Calculated properties

Formula	Symmetry	Method	Result
monoclinic UTh2La3N6	C2/m	r2SCAN	number of 5d electrons per lanthanum atom in filled states 1.7; occupied La 5d band center relative to the Fermi level -2.21 eV; number of 4f electrons per lanthanum atom in filled states 0.2; occupied La 4f band center relative to the Fermi level -2.39 eV; number of 6d electrons per thorium atom in filled states 1.8; occupied Th 6d band center relative to the Fermi level -3.16 eV
orthorhombic InZn2La2	Cmmm	r2SCAN	number of 5s electrons per indium atom in filled states 1.3; occupied In 5s band center relative to the Fermi level -5.30 eV; number of 5p electrons per indium atom in filled states 2.3; occupied In 5p band center relative to the Fermi level -1.44 eV
tetragonal In2AuRh	P4/mmm	r2SCAN	number of 5p electrons per indium atom in filled states 2.1; occupied In 5p band center relative to the Fermi level -4.35 eV
TiPt9Ga2	P4/mmm	r2SCAN	number of 3d electrons per titanium atom in filled states 2.7; occupied Ti 3d band center relative to the Fermi level -3.14 eV; number of 5d electrons per platinum atom in filled states 8.9; occupied Pt 5d band center relative to the Fermi level -3.62 eV; number of 4s electrons per gallium atom in filled states 1.3; occupied Ga 4s band center relative to the Fermi level -6.92 eV
Zr2Ir2Ga	C2/c	r2SCAN	number of 4d electrons per zirconium atom in filled states 2.9; occupied Zr 4d band center relative to the Fermi level -2.51 eV; number of 5d electrons per iridium atom in filled states 8.0; occupied Ir 5d band center relative to the Fermi level -3.02 eV; number of 4s electrons per gallium atom in filled states 1.2; occupied Ga 4s band center relative to the Fermi level -7.32 eV
rhombohedral Mn4BiSe8	R-3m	r2SCAN+rVV10	number of 6s electrons per bismuth atom in filled states 1.9; occupied Bi 6s band center relative to the Fermi level -11.10 eV; number of 6p electrons per bismuth atom in filled states 2.3; number of 3d electrons per manganese atom in filled states 5.3; occupied Mn 3d band center relative to the Fermi level -3.68 eV; number of 4p electrons per selenium atom in filled states 4.6
rhombohedral MgTl2GeCl6	R-3	r2SCAN+rVV10	number of 6s electrons per thallium atom in filled states 2.0; VBM-referenced center of mass of the occupied Tl 6s partial DOS -3.31 eV; number of 6p electrons per thallium atom in filled states 0.7; number of 4s electrons per germanium atom in filled states 2.0; VBM-referenced center of mass of the occupied Ge 4s partial DOS -5.35 eV; number of 4p electrons per germanium atom in filled states 1.4
B2 lithium auride	-	r2SCAN	number of 5d electrons per gold atom in filled states 9.8; occupied Au 5d band center relative to the Fermi level -4.46 eV
Mg2Pt5Sb	Pbam	r2SCAN	number of 5d electrons per platinum atom in filled states 9.2; occupied Pt 5d band center relative to the Fermi level -3.73 eV; number of 5s electrons per antimony atom in filled states 1.6; occupied Sb 5s band center relative to the Fermi level -11.13 eV; number of 5p electrons per antimony atom in filled states 3.5; occupied Sb 5p band center relative to the Fermi level -5.47 eV
imiterite (HgAg2S2)	P21/c	r2SCAN	number of 4d electrons per silver atom in filled states 9.8; VBM-referenced center of mass of the occupied Ag 4d partial DOS -3.17 eV; number of 5d electrons per mercury atom in filled states 9.9; VBM-referenced center of mass of the occupied Hg 5d partial DOS -6.78 eV; number of 3p electrons per sulfur atom in filled states 4.9; VBM-referenced center of mass of the occupied S 3p partial DOS -2.64 eV
tetragonal GaMgN	P4/nmm	r2SCAN	number of 4s electrons per gallium atom in filled states 1.0; occupied Ga 4s band center relative to the Fermi level -7.16 eV; number of 4p electrons per gallium atom in filled states 1.7; occupied Ga 4p band center relative to the Fermi level -4.50 eV; number of 2p electrons per nitrogen atom in filled states 4.7; occupied N 2p band center relative to the Fermi level -3.23 eV
V4O5F7	P1	r2SCAN+U	number of 3d electrons per vanadium atom in filled states 2.8; VBM-referenced center of mass of the occupied V 3d partial DOS -3.76 eV; number of 2p electrons per oxygen atom in filled states 4.6; VBM-referenced center of mass of the occupied O 2p partial DOS -3.53 eV; number of 2p electrons per fluorine atom in filled states 5.6; VBM-referenced center of mass of the occupied F 2p partial DOS -4.54 eV
triclinic C16H12Cl4CuN2O5	P-1	r2SCAN+rVV10	number of 2p electrons per carbon atom in filled states 2.6; VBM-referenced center of mass of the occupied C 2p partial DOS -5.44 eV; number of 2p electrons per oxygen atom in filled states 4.8; VBM-referenced center of mass of the occupied O 2p partial DOS -3.60 eV; number of 3p electrons per chlorine atom in filled states 5.0; VBM-referenced center of mass of the occupied Cl 3p partial DOS -2.97 eV
triclinic Pb2Cs6O5	P-1	r2SCAN+rVV10	number of 2p electrons per oxygen atom in filled states 5.2; VBM-referenced center of mass of the occupied O 2p partial DOS -1.18 eV
Bi2SnSe4	R-3m	r2SCAN+rVV10	number of 6s electrons per bismuth atom in filled states 2.0; VBM-referenced center of mass of the occupied Bi 6s partial DOS -10.60 eV; number of 6p electrons per bismuth atom in filled states 2.4; number of 5s electrons per tin atom in filled states 1.9; VBM-referenced center of mass of the occupied Sn 5s partial DOS -5.64 eV; number of 5p electrons per tin atom in filled states 1.7
monoclinic AlGa2La	C2/m	r2SCAN	number of 4p electrons per gallium atom in filled states 2.2; occupied Ga 4p band center relative to the Fermi level -3.06 eV; number of 3p electrons per aluminum atom in filled states 1.9; occupied Al 3p band center relative to the Fermi level -3.56 eV
orthorhombic CrGdB4	Pbam	r2SCAN	number of 2p electrons per boron atom in filled states 2.5; occupied B 2p band center relative to the Fermi level -4.27 eV
cubic IrRuFeTi	F-43m	r2SCAN	number of 3d electrons per titanium atom in filled states 2.8; occupied Ti 3d band center relative to the Fermi level -2.89 eV; number of 3d electrons per iron atom in filled states 6.4; occupied Fe 3d band center relative to the Fermi level -4.10 eV; number of 4d electrons per ruthenium atom in filled states 7.5; occupied Ru 4d band center relative to the Fermi level -2.76 eV
monoclinic UKRb2Te4	P2/m	r2SCAN+rVV10	number of 4p electrons per rubidium atom in filled states 6.0; VBM-referenced center of mass of the occupied Rb 4p partial DOS -11.18 eV; number of 3p electrons per potassium atom in filled states 6.0; VBM-referenced center of mass of the occupied K 3p partial DOS -13.27 eV; number of 6d electrons per uranium atom in filled states 2.6; number of 5f electrons per uranium atom in filled states 2.9
orthorhombic LaGe3N5	P212121	r2SCAN	number of 4p electrons per germanium atom in filled states 1.2; VBM-referenced center of mass of the occupied Ge 4p partial DOS -4.20 eV; number of 2p electrons per nitrogen atom in filled states 4.3; VBM-referenced center of mass of the occupied N 2p partial DOS -2.59 eV
Y4MgZnAl2	R-3m	r2SCAN	number of 4d electrons per yttrium atom in filled states 2.3; occupied Y 4d band center relative to the Fermi level -1.65 eV; number of 3d electrons per zinc atom in filled states 9.9; occupied Zn 3d band center relative to the Fermi level -7.26 eV; number of 3p electrons per aluminum atom in filled states 2.6; occupied Al 3p band center relative to the Fermi level -1.77 eV
monoclinic C8H8O3	Cc	r2SCAN+rVV10	number of 2p electrons per carbon atom in filled states 2.7; VBM-referenced center of mass of the occupied C 2p partial DOS -4.84 eV; number of 1s electrons per hydrogen atom in filled states 0.6; VBM-referenced center of mass of the occupied H 1s partial DOS -5.61 eV; number of 2p electrons per oxygen atom in filled states 4.5; VBM-referenced center of mass of the occupied O 2p partial DOS -4.23 eV
monoclinic SnCeCsS4	P21/m	r2SCAN+rVV10	number of 5p electrons per cesium atom in filled states 6.0; VBM-referenced center of mass of the occupied Cs 5p partial DOS -8.76 eV; number of 5d electrons per cerium atom in filled states 1.6; number of 4f electrons per cerium atom in filled states 1.2; VBM-referenced center of mass of the occupied Ce 4f partial DOS -0.26 eV; number of 5s electrons per tin atom in filled states 1.1
tetragonal Zn3Pd12W	P4/mmm	r2SCAN	number of 5d electrons per tungsten atom in filled states 4.7; occupied W 5d band center relative to the Fermi level -3.56 eV; number of 4d electrons per palladium atom in filled states 9.3; occupied Pd 4d band center relative to the Fermi level -2.84 eV; number of 3d electrons per zinc atom in filled states 10; occupied Zn 3d band center relative to the Fermi level -6.92 eV
Na3AgSn2O6	C2/m	r2SCAN	number of 4d electrons per silver atom in filled states 9.9; VBM-referenced center of mass of the occupied Ag 4d partial DOS -1.85 eV; number of 5s electrons per tin atom in filled states 0.7; VBM-referenced center of mass of the occupied Sn 5s partial DOS -6.95 eV; number of 5p electrons per tin atom in filled states 0.9; VBM-referenced center of mass of the occupied Sn 5p partial DOS -4.54 eV
Cs5Cd2Tl11	Amm2	r2SCAN	number of 5p electrons per cesium atom in filled states 5.9; occupied Cs 5p band center relative to the Fermi level -10.61 eV; number of 4d electrons per cadmium atom in filled states 10; occupied Cd 4d band center relative to the Fermi level -9.18 eV; number of 6s electrons per thallium atom in filled states 1.6; occupied Tl 6s band center relative to the Fermi level -5.94 eV
monoclinic ZrNpSr2S6	P21/c	r2SCAN+rVV10	number of 6d electrons per neptunium atom in filled states 2.4; number of 5f electrons per neptunium atom in filled states 3.9; VBM-referenced center of mass of the occupied Np 5f partial DOS -0.70 eV; number of 4d electrons per zirconium atom in filled states 2.6; number of 3p electrons per sulfur atom in filled states 4.8; VBM-referenced center of mass of the occupied S 3p partial DOS -2.07 eV
orthorhombic Pd4LaSb	Cmmm	r2SCAN	number of 5d electrons per lanthanum atom in filled states 1.9; occupied La 5d band center relative to the Fermi level -2.92 eV; number of 4f electrons per lanthanum atom in filled states 0.2; occupied La 4f band center relative to the Fermi level -2.38 eV; number of 4d electrons per palladium atom in filled states 9.3; occupied Pd 4d band center relative to the Fermi level -3.10 eV
monoclinic Pt4La3As2	C2/m	r2SCAN	number of 5d electrons per lanthanum atom in filled states 1.9; occupied La 5d band center relative to the Fermi level -3.00 eV; number of 4f electrons per lanthanum atom in filled states 0.2; occupied La 4f band center relative to the Fermi level -2.09 eV; number of 5d electrons per platinum atom in filled states 9.0; occupied Pt 5d band center relative to the Fermi level -3.29 eV
orthorhombic Al2RhSc	Pnma	r2SCAN	number of 3d electrons per scandium atom in filled states 1.8; occupied Sc 3d band center relative to the Fermi level -2.11 eV; number of 4d electrons per rhodium atom in filled states 8.5; occupied Rh 4d band center relative to the Fermi level -3.16 eV; number of 3p electrons per aluminum atom in filled states 2.3; occupied Al 3p band center relative to the Fermi level -3.22 eV
triclinic C22H30MgN4O12	P-1	r2SCAN+rVV10	number of 2p electrons per nitrogen atom in filled states 3.8; VBM-referenced center of mass of the occupied N 2p partial DOS -5.76 eV; number of 1s electrons per hydrogen atom in filled states 0.6; VBM-referenced center of mass of the occupied H 1s partial DOS -5.81 eV; number of 2p electrons per carbon atom in filled states 2.6; VBM-referenced center of mass of the occupied C 2p partial DOS -4.98 eV
Sc4Ge2N	I4/mmm	r2SCAN	number of 2p electrons per nitrogen atom in filled states 4.2; occupied N 2p band center relative to the Fermi level -4.72 eV